DFT results

SnWO5 (Pmn21), +2.4% uniaxial strain along [001]
functional: GGA-PBE
volume: 14.7 Å³/atom